Calculated properties

[PET-OMAD-S (machine-learned potential)] tetragonal Ta4Mo (space group I4/m): shear modulus (Hill average) = 51.85 GPa, Young's modulus (Hill average) = 142.6 GPa, elastic constant C11 = 255.9 GPa, elastic constant C12 = 163.2 GPa, elastic constant C13 = 149.7 GPa, elastic constant C33 = 275.9 GPa
[DFT-HSE06] tetragonal Cs2NiCl5 (space group I4mm): shear modulus (Hill average) = 4.94 GPa, Young's modulus (Hill average) = 12.65 GPa, elastic constant C11 = 14.94 GPa, elastic constant C12 = 5.79 GPa, elastic constant C13 = 7.39 GPa, elastic constant C33 = 15.74 GPa
[DFT-PBEsol] NaCdAs (space group F-43m): shear modulus (Hill average) = 25.57 GPa, Young's modulus (Hill average) = 64.34 GPa, elastic constant C11 = 80.70 GPa, elastic constant C12 = 26.13 GPa, elastic constant C44 = 24.49 GPa, Poisson's ratio (Hill average) = 0.258
[PET-OMat-S (machine-learned potential)] monoclinic Cu2ZnSiS2Se2 (space group C2): shear modulus (Hill average) = 32.34 GPa, Young's modulus (Hill average) = 84.34 GPa, Poisson's ratio (Hill average) = 0.304